Simulation summary

With hybrid DFT (HSE06), we obtain for cubic CuFe$_7$ in Fm$\bar{3}$m a density of states within about 0.2 eV of the Fermi level of 0.541 states/eV per atom, a spin polarisation near the Fermi level of -55.03 % and a largest spin moment on one atom of 3.186 μB.
Calculations on trigonal BiCdSbZn$_2$ in P$\bar{3}$m1 (-1.5% biaxial strain in the (0001) plane, other dimensions held) with N12 yield a density of states within about 0.2 eV of the Fermi level of 0.341 states/eV per atom, an energy relative to the unstrained cell of 4.653 meV/atom and a mean in-plane stress, positive in tension of -1.791 GPa.
With r2SCAN+D3(BJ), we obtain for rhombohedral HS$_2$Sb in R3m a density of states within about 0.2 eV of the Fermi level of 0.624 states/eV per atom and a mean Fermi velocity of 4.368 10⁵ m/s.
With r2SCAN+rVV10, we obtain for Fe3Co3Cu4 in P3m1 (on the lattice of Fe3Co3Pd4) a density of states within about 0.2 eV of the Fermi level of 0.801 states/eV per atom, a spin polarisation near the Fermi level of -61.82 % and a largest spin moment on one atom of 3.057 μB.
Calculations on tetragonal Ni$_4$Pd$_3$Pt in I4/mmm with DFT-LDA yield a density of states within about 0.2 eV of the Fermi level of 1.757 states/eV per atom, a spin polarisation near the Fermi level of -54.88 % and a largest spin moment on one atom of 0.669 μB.
Calculations on Ga3SbN2As2 in Pm with rSCAN yield a density of states within about 0.2 eV of the Fermi level of 0.027 states/eV per atom.
Calculations on tetragonal AgNiSi$_2$Zr in I$\bar{4}$m2 with DFT (r2SCAN) yield a density of states within about 0.2 eV of the Fermi level of 0.307 states/eV per atom, a shear modulus (Hill average) of 70.52 GPa, a Young's modulus (Hill average) of 183.9 GPa, an elastic constant C11 of 222.0 GPa, an elastic constant C12 of 114.7 GPa and an elastic constant C13 of 120.0 GPa.
With TM, we obtain for Nb5Pb in Cmmm a density of states within about 0.2 eV of the Fermi level of 0.845 states/eV per atom.